Computed values

| crystal | space group | case | theory | remark | result |
|---|---|---|---|---|---|
| Ni3In2Bi2 | #12 | biaxial ε_∥ = +1.2%, (010) plane | PBE | - | D(E) averaged from about 0.2 eV below to about 0.2 eV above E_F 0.486 states/eV per atom |
| HfTiSi2 | #26 | [100] axis strained uniaxially by +2.4% | PBEsol | - | D(E) averaged from about 0.2 eV below to about 0.2 eV above E_F 0.264 states/eV per atom; energy relative to the unstrained structure 5.304 meV atom⁻¹; longitudinal stress in uniaxial tension (+) or compression (−) 4.781 GPa |
| CoAg | Pm-3m | - | r2SCAN | - | D(E) averaged from about 0.2 eV below to about 0.2 eV above E_F 1.140 states/eV per atom; mean carrier speed at the Fermi energy 2.998 10⁵ m/s; spin polarization ratio near the Fermi energy -73.24 %; highest spin magnetic moment among all atomic sites 2.032 Bohr magnetons |
| Cu3Au-type PtNi3 | - | - | PBEsol | - | D(E) averaged from about 0.2 eV below to about 0.2 eV above E_F 1.628 states/eV per atom; spin polarization ratio near the Fermi energy -64.36 %; highest spin magnetic moment among all atomic sites 0.679 Bohr magnetons |
| WSi2 | #191 | - | PBEsol | - | D(E) averaged from about 0.2 eV below to about 0.2 eV above E_F 0.420 states/eV per atom; ΔE relative to P6222 623.8 meV atom⁻¹ |
| Mg2ScPO2 | #139 | under 4 GPa | PBE | - | D(E) averaged from about 0.2 eV below to about 0.2 eV above E_F 0.018 states/eV per atom |
| MoNbSe4 | P-6m2 | +1.6% biaxial strain in the (0001) plane | LDA | - | D(E) averaged from about 0.2 eV below to about 0.2 eV above E_F 0.484 states/eV per atom |
| AlB2-type TiB2 | #191 | - | PBE | - | D(E) averaged from about 0.2 eV below to about 0.2 eV above E_F 0.132 states/eV per atom |
| VWSe4 | #65 | - | LDA | - | D(E) averaged from about 0.2 eV below to about 0.2 eV above E_F 0.824 states/eV per atom; spin polarization ratio near the Fermi energy 9.72 %; highest spin magnetic moment among all atomic sites 0.308 Bohr magnetons |
| SnSi3C2Ge2 | #8 | - | PBEsol | - | D(E) averaged from about 0.2 eV below to about 0.2 eV above E_F 0.256 states/eV per atom |
| MnNi2Cu | #65 | - | PBE | not the ground state | D(E) averaged from about 0.2 eV below to about 0.2 eV above E_F 0.910 states/eV per atom; mean carrier speed at the Fermi energy 2.997 10⁵ m/s; highest spin magnetic moment among all atomic sites 2.945 Bohr magnetons |
| Li2Cd2NSb | #160 | - | PBE | - | D(E) averaged from about 0.2 eV below to about 0.2 eV above E_F 0.195 states/eV per atom |
| Ti2MoN3 | #164 | under 4.5 GPa | WC | - | D(E) averaged from about 0.2 eV below to about 0.2 eV above E_F 0.502 states/eV per atom |
| TaPbSe2 | #187 | [11-20] axis strained uniaxially by -2% | PBEsol | - | D(E) averaged from about 0.2 eV below to about 0.2 eV above E_F 0.408 states/eV per atom; mean carrier speed at the Fermi energy 5.130 10⁵ m/s; longitudinal stress in uniaxial tension (+) or compression (−) -2.541 GPa |
| PdNb2Te6 | - | two-dimensional structure, under an in-plane biaxial strain of -0.75% | PBEsol | - | D(E) averaged from about 0.2 eV below to about 0.2 eV above E_F 0.333 states/eV per atom; energy relative to the unstrained structure 1.233 meV atom⁻¹; average in-plane stress (tensile positive) -0.539 N/m |
| TiMoCo | #46 | - | PW91 | - | D(E) averaged from about 0.2 eV below to about 0.2 eV above E_F 1.036 states/eV per atom |
| Ag2NiSn | #129 | - | PBEsol | - | D(E) averaged from about 0.2 eV below to about 0.2 eV above E_F 0.435 states/eV per atom |
| NbFeCoSi | F-43m | +1.5% uniaxial strain along [110] | PBE | - | D(E) averaged from about 0.2 eV below to about 0.2 eV above E_F 0.295 states/eV per atom; mean carrier speed at the Fermi energy 2.686 10⁵ m/s; spin polarization ratio near the Fermi energy 89.82 %; highest spin magnetic moment among all atomic sites 1.056 Bohr magnetons |
| ZrNbMo2Si4 | #47 | - | LDA | - | D(E) averaged from about 0.2 eV below to about 0.2 eV above E_F 0.575 states/eV per atom |
| V2C | P-3m1 | - | PBE | - | D(E) averaged from about 0.2 eV below to about 0.2 eV above E_F 0.533 states/eV per atom; mean carrier speed at the Fermi energy 2.109 10⁵ m/s |
| AlCo | R-3m | - | PBEsol | - | D(E) averaged from about 0.2 eV below to about 0.2 eV above E_F 0.954 states/eV per atom; mean carrier speed at the Fermi energy 3.313 10⁵ m/s; spin polarization ratio near the Fermi energy -22.88 %; highest spin magnetic moment among all atomic sites 0.604 Bohr magnetons |
| HfSnSe10 | - | sheet | PBEsol | - | D(E) averaged from about 0.2 eV below to about 0.2 eV above E_F 0.149 states/eV per atom |
| Ga3N2Sb | #156 | biaxial ε_∥ = +0.75%, (0001) plane | rev-vdW-DF2 | doubtful: the k-mesh, or the interpolation on it, may be too coarse | D(E) averaged from about 0.2 eV below to about 0.2 eV above E_F 0.189 states/eV per atom |
| CoNi2Sn6 | #139 | biaxial ε_∥ = -1.6%, (001) plane | LDA | - | D(E) averaged from about 0.2 eV below to about 0.2 eV above E_F 0.376 states/eV per atom; energy relative to the unstrained structure 6.089 meV atom⁻¹; average of the two in-plane principal stresses (tension taken as positive) -3.316 GPa |